DFT results

all-amorphous Al2O3-on-SiO2 stack, Si atom (bonded to 4 O at 1.59 to 1.67 Å; 4.8 Å from the defect's centre; 1.3 Å into the amorphous SiO2 from the interface) at interstitial H (charge +1; 2.3 Å into the amorphous SiO2 from the interface) in a stack / HSE06 ΔSCF (remark: atoms' shifts narrowly missed their lab check; one small model of the interface; includes a wider rearrangement of the stack; the frozen core made Si's shifts 12% too large in test molecules) / core-level Si 2p binding-energy shift (relative to the mean line inside the amorphous SiO2 without the defect): 0.55 eV
amorphous ternary oxide containing indium and zinc in a mole ratio of 1 to 3, O atom (bonded to 1 In and 2 Zn; 2.97 Å from the defect) at interstitial H (charge -1; as H on metal; nearest metals Zn at 1.6 Å, Zn at 1.7 Å, Zn at 2.8 Å, Zn at 3.1 Å and Zn at 3.2 Å) / LAK on r²SCAN geometries (remark: such values missed their lab check; a learned potential made the glass; usually not the lowest form at this charge; includes a lasting rearrangement of the glass) / quadrupole coupling C_Q of ¹⁷O: 3.88 MHz